| Formula | System | Method | Remark | Result |
|---|---|---|---|---|
| transfer of the cyclo-CCHCHCHCH ligand from the Rh adatom of Rh(cyclo-CCHCHCHCH)* to the Rh(211) surface | - | harmonic transition-state theory on r2SCAN+rVV10//rev-vdW-DF2 | the same calculation in rev-vdW-DF2 missed its lab check on barriers; an adsorbate's ring lies on the surface, and has nearly left its metal; the slab's lower magnetic state isn't used | log10 of the forward rate constant in s⁻¹ at 200 °C 2.6; log10 of the forward rate constant in s⁻¹ at 300 °C 4.4; log10 of the forward rate constant in s⁻¹ at 400 °C 5.7 |
| Ir(acac)(CO)<sub>2</sub>* → Ir(CH<sub>3</sub>C(O)CC(CH<sub>3</sub>)O)(CO)<sub>2</sub>* + H* on Ir(111) with an B precoverage of 23.0 per nm² | 1.61 nm² cell, acac: acetylacetonate | harmonic transition-state theory on RPBE//rev-vdW-DF2 | the layer has a lower arrangement that the search missed; the search may have missed a lower arrangement of the layer; may be too fast, as any rise to the separated fragments isn't counted | log10 of the forward rate constant in s⁻¹ at 200 °C -9.7; log10 of the forward rate constant in s⁻¹ at 300 °C -5.5; log10 of the forward rate constant in s⁻¹ at 400 °C -2.6; log10 of the reactive sticking coefficient at 300 °C -21.1 |
| elementary step CH<sub>3</sub>CH<sub>2</sub>OH* → CH<sub>3</sub>CHOH* + H* on O-covered Ru(0001) with 9.8 preadsorbed O atoms per nm² | 1.02 nm² cell | harmonic transition-state theory on rev-vdW-DF2 | this method missed its lab check on clean surfaces' barriers; the barrier may be too high, as the path starts above the reactants' lowest state | log10 of the forward rate constant in s⁻¹ at 200 °C 1.8; log10 of the forward rate constant in s⁻¹ at 300 °C 3.8; log10 of the forward rate constant in s⁻¹ at 400 °C 5.2; log10 of the site-normalized backward rate constant in s⁻¹ at unit coverages, 300 °C 10.5 |